Simulation summary

compound & space group & method & result & measured \\
\hline
SrZn2As2 & P-3m1 & r²SCAN & density 5.47 g/cm³; energy above competing phases -91 meV/atom & - \\
GaAlTe$_{2}$ & No. 2 & r2SCAN+rVV10 & density 4.71 g/cm³; energy above competing phases -5 meV/atom; cohesive energy 3.39 eV/atom & - \\
BaCa$_{6}$O(PO$_{4}$)$_{4}$ & No. 166 & r²SCAN & density 3.54 g/cm³; energy above competing phases -22 meV/atom; cohesive energy 5.88 eV/atom & - \\
BaHfN$_{2}$ & No. 129 & r²SCAN & density 7.97 g/cm³; energy above competing phases -115 meV/atom; cohesive energy 6.07 eV/atom & - \\
TaFeSi$_{2}$ & No. 55 & r²SCAN & density 9.40 g/cm³; energy above competing phases 28 meV/atom; cohesive energy 5.92 eV/atom; states at Fermi level 0.47 per eV per atom & - \\
Hg & No. 191 & r²SCAN & density 12.62 g/cm³; cohesive energy 0.46 eV/atom; states at Fermi level 0.277 per eV per atom & Hg (solid, R-3m): density 14.193 g/cm³ (234.35 K), cohesive energy 68 kJ/mol, or 0.705 eV per atom \\
beta-As$_{2}$Te$_{3}$ & - & r2SCAN+rVV10 & density 6.24 g/cm³; energy above competing phases 17 meV/atom; cohesive energy 2.72 eV/atom & As2Te3 (C2/m): cohesive energy 2.64 eV per atom (heats of formation); As2Te3 (monoclinic, C2/m): density 6 g/cm³ (single crystal, 293 K) \\
BaBe$_{2}$As$_{2}$ & No. 139 & r2SCAN+rVV10 & density 5.18 g/cm³; energy above competing phases -82 meV/atom; cohesive energy 4.02 eV/atom & - \\
Sc3Ti3N5 & C2/m & PBEsol & density 4.73 g/cm³; energy above competing phases 19 meV/atom; states at Fermi level 0.34 per eV per atom & - \\
Sc$_{4}$MgCu$_{3}$ & No. 229 & r²SCAN & density 4.50 g/cm³; energy above competing phases 76 meV/atom; cohesive energy 3.83 eV/atom; states at Fermi level 0.66 per eV per atom & - \\
Cu$_{3}$Nb$_{4}$O$_{12}$ & No. 204 & r²SCAN & density 5.82 g/cm³; energy above competing phases 25 meV/atom; cohesive energy 6.03 eV/atom; states at Fermi level 0.30 per eV per atom & - \\
TiB$_{3}$O$_{6}$ & No. 185 & r²SCAN & density 2.47 g/cm³; energy above competing phases 40 meV/atom; cohesive energy 6.71 eV/atom & - \\
Pb$_{4}$La$_{2}$O$_{7}$ & No. 12 & r²SCAN & density 7.59 g/cm³; energy above competing phases 19 meV/atom; cohesive energy 5.19 eV/atom & - \\
BiAsO$_{3}$ & No. 2 & r2SCAN+rVV10 & density 6.63 g/cm³; cohesive energy 4.12 eV/atom & - \\
CsCu$_{2}$Sb & No. 129 & vdW-DF3-opt2 & density 5.38 g/cm³; energy above competing phases 115 meV/atom; states at Fermi level 0.01 per eV per atom & - \\
Ba$_{6}$WO$_{6}$F$_{6}$ & No. 148 & r2SCAN+rVV10 & density 5.70 g/cm³; energy above competing phases 96 meV/atom; cohesive energy 5.81 eV/atom & - \\
AgPtO$_{3}$ & No. 65 & r²SCAN & density 9.67 g/cm³; energy above competing phases -26 meV/atom; cohesive energy 3.88 eV/atom; states at Fermi level 0.41 per eV per atom & - \\
Ba$_{2}$MgHgP$_{2}$F$_{2}$ & No. 115 & r2SCAN+rVV10 & density 5.71 g/cm³; energy above competing phases 13 meV/atom; cohesive energy 4.12 eV/atom & - \\
LaNi$_{2}$As$_{2}$ & No. 44 & r²SCAN & density 7.49 g/cm³; cohesive energy 4.69 eV/atom; states at Fermi level 0.465 per eV per atom & - \\
SrB$_{2}$O$_{4}$ & No. 14 & r2SCAN+rVV10 & density 4.13 g/cm³; energy above competing phases -11 meV/atom; cohesive energy 6.68 eV/atom & - \\
Sc4Ti4TeO16 & P-1 & r²SCAN & density 4.00 g/cm³; energy above competing phases 45 meV/atom; cohesive energy 6.54 eV/atom & - \\
PbLu2S4 & Fd-3m & r2SCAN+rVV10 & density 6.11 g/cm³; energy above competing phases 73 meV/atom; cohesive energy 5.30 eV/atom & PbLu2S4 (phase not stated): density 6.964 g/cm³ (orthorhombic, X-ray density) \\
CsZr$_{4}$N$_{5}$ & No. 166 & r²SCAN & density 6.65 g/cm³; energy above competing phases 41 meV/atom; cohesive energy 6.36 eV/atom; states at Fermi level 0.20 per eV per atom & - \\
La$_{2}$Pd$_{6}$Si & No. 71 & r²SCAN & density 9.25 g/cm³; energy above competing phases 15 meV/atom; cohesive energy 5.01 eV/atom; states at Fermi level 0.24 per eV per atom & - \\
La$_{3}$Pd$_{15}$Bi$_{2}$ & No. 194 & r²SCAN & density 11.18 g/cm³; cohesive energy 4.46 eV/atom; states at Fermi level 0.34 per eV per atom & - \\
Ir$_{2}$Ge$_{5}$ & No. 15 & r²SCAN & density 10.50 g/cm³; energy above competing phases 80 meV/atom; cohesive energy 4.95 eV/atom; states at Fermi level 0.31 per eV per atom & - \\
Zn2Ti3O8 & P21/c & r²SCAN & density 5.03 g/cm³; energy above competing phases 69 meV/atom; cohesive energy 5.81 eV/atom & ZnTi1.5O4 (alloy, spinel, Fd-3m): density 4.52 g/cm³ (X-ray density) \\
TlHfF$_{7}$ & No. 4 & r²SCAN & density 6.45 g/cm³; energy above competing phases 42 meV/atom; cohesive energy 4.73 eV/atom & - \\
MgZn$_{5}$BeAl$_{10}$GeO$_{24}$ & No. 8 & r²SCAN & density 4.60 g/cm³; energy above competing phases 26 meV/atom; cohesive energy 5.69 eV/atom & - \\
Mg3Pt6HgGa2 & P3 & r²SCAN & density 13.54 g/cm³; energy above competing phases 135 meV/atom; cohesive energy 4.40 eV/atom; states at Fermi level 0.26 per eV per atom & - \\
Li2Fe2O3 & C2 & r2SCAN+U+rVV10 & density 4.48 g/cm³; energy above competing phases 91 meV/atom & - \\
ZrSi$_{3}$S$_{8}$ & No. 14 & r2SCAN+rVV10 & density 2.60 g/cm³; energy above competing phases 11 meV/atom; cohesive energy 4.76 eV/atom & - \\